First-principles data

trigonal AlCu₄ZnZr₂ (P3̄m1) was studied in BEEF-vdW, where its density of states within about 0.2 eV of the Fermi level equals 0.451 states/eV per atom.
WMoRu2 (I4/mmm) was studied in GGA-PBEsol, where its density of states within about 0.2 eV of the Fermi level equals 1.010 states/eV per atom, its mean Fermi velocity equals 5.688 10⁵ m/s, its shear modulus (Hill average) equals 136.2 GPa, its Young's modulus (Hill average) equals 357.4 GPa, its elastic constant C11 equals 429.7 GPa and its elastic constant C12 equals 258.0 GPa.